DFT results

Formula & Space group & System & Theory & Remark & Result \\
\hline
β-Si3N4(0001) (6.0 OH/nm², 6.0 NH/nm²) & - & ordered monolayer of the silanetriol C11H26O3Si (O-H* + R-Si(OH)3 → O-Si(OH)2R* + H2O, R = undecyl), 2-molecule cell, 4 molecules/nm² & rev-vdW-DF2 & this kind of calculation missed its lab check; the silanes aren't cross-linked & monolayer height, measured from the uncoated surface's highest atom to the molecules' highest atom with H omitted 15.6 Å \\
CH2C(O)CHC(CH2)O adsorbed on Co(0001) & - & - & RPBE//rev-vdW-DF2 & the same calculation in rev-vdW-DF2 missed its lab check & ΔEf (vs. CH4(g), H2O(g), H2(g)) 7.82 eV \\
amorphous SiO2 on amorphous InGaZnO4 (model 2) & - & model's 3 O atoms bonded to two In and one Zn in the amorphous InGaZnO4 in a stack & PBEsol on HSE06 geometries & atoms' shifts narrowly missed their lab check; one small model of the interface & mean O 1s chemical shift (initial state) from the average binding energy in the bulk-like region of the amorphous InGaZnO4 -0.46 eV; min ΔEB(O 1s, initial state) relative to the amorphous InGaZnO4 interior mean -0.56 eV; max initial-state ΔEB(O 1s) relative to the average EB inside the amorphous InGaZnO4 -0.25 eV \\
diamond-cubic Ge & Fd-3m & Si on Ge's site next to interstitial H, at the measured lattice, charge +1, C3v symmetry & DFT-HSE06 & - & H–Si bond length at the defect (64-site supercell, single k-point) 1.565 Å \\
CH3CHFCH2 + H⁻ channel of DEA to gaseous CH3CHFCH3 & - & parent molecule: 2-fluoropropane & ωB97M-V//ωB97X-D3(BJ) & not checked against measurements & 0 K thermochemical threshold energy 3.60 eV \\
clean Ru(0001) surface & - & reaction [C2H5O]* + Hf(NEtMe)4 → NEtMe* + [C2H5O]Hf(NEtMe)3 (Hf(NEtMe)4 = tetrakis(ethylmethylamido)hafnium) at a full inhibitor layer of ethanol (bound by EtOH → C2H5O* + ½ H2; 5.7 per nm²), less one molecule per cell,, lateral cell area: 1.57 nm² & rev-vdW-DF2//r2SCAN+rVV10 & not checked against measurements & energy of the adsorbed products relative to the separated reactants -0.08 eV \\
Al3Sc & Pm-3m & slip by 1/2[1-10] on (111), between atomic planes 2.38 Å apart, under 2% compressive biaxial strain in the plane & DFT-r2SCAN & not checked against measurements & unstable stacking fault energy γ_usf with relaxation only normal to the slip plane 1054 mJ/m²; fractional slip displacement at the energy maximum, relaxed only along the plane normal 0.6; theoretical shear strength from the maximum slope of the γ-surface slip path, with relaxation only perpendicular to the slip plane 10.37 GPa; GSFE at full slip (normal relaxation only) 606 mJ/m² \\
bismuth-doped ZrO2 in the polar Pca2_1 phase, Bi on 12.5% of cation sites with compensating V_O on 3.12% of O sites & - & zero stress, single Zr28Bi4O62 SQS, homogeneous polarization switching via the tetragonal phase & HSE06 on r2SCAN+rVV10 geometries & not checked against measurements; the tetragonal structure is distorted; the reversed state isn't stable & barrier toward the tetragonal phase 20.0 meV per formula unit \\
vitreous SiO2 & - & one He atom, lowest-energy interstitial site of one cell, centre 3.05 Å from the nearest pristine host atom, shortest contact with the host He···O 3.06 Å & r2SCAN+rVV10 & not checked against measurements; a learned potential made the glass & gas insertion energy E_ins (w.r.t. the free gas, negative for binding) -0.04 eV; change in zero-point energy on dissolution 0.02 eV \\
a-HfO2 with a surface OH coverage of 6.7 per nm² & - & reaction Hf(NMe2)4 → HfC8H24N4(H)* (in which the surface's O-H bond parts, with what it took from the surface in brackets; Hf(NMe2)4 = tetrakis(dimethylamido)hafnium) at a full inhibitor layer of butylphosphonic acid (bound by BuPO3H2 + OH* → PC4H10O3* + H2O; 3.3 per nm²), less one molecule per cell,, in-plane cell area 1.19 nm², pressure of the gas 10 Pa & transition-state theory on optB88-vdW//r2SCAN+rVV10 & not checked against measurements; from a constrained structure, not a true saddle; one patch of a glass that a learned potential made; with estimated vibrations & decadic logarithm of the rate coefficient in s⁻¹ for reaction out of the adsorbed state at 250 °C 8.0 \\
silicon (100)-(2×1) with a single fluorine on each dimer atom & - & etch step (*Si)2(*SiF)SiF + H(g) → (*Si)(*SiF)SiHF + *Si• (H• breaking the Si-Si back bond), lateral cell area of 1.18 nm² & r2SCAN+rVV10 & - & new Si–H bond length in the product 1.48 Å \\
gas-phase reaction Hf(SiMe3)(NMe2)3 → Hf(NMe2)3 + SiMe3 & - & - & PBE0-D3(BJ) & - & Hf-L bond length in the reactant (L = leaving ligand, bound through Si) 2.746 Å; total bond order to the leaving ligand (Wiberg-Mayer analysis) 0.78; relaxed force constant of the dissociating bond 105 N/m; total Bader charge of the departing ligand in the reactant complex -0.47 e; vertical bond dissociation energy, electronic energy only 290 kJ mol⁻¹ \\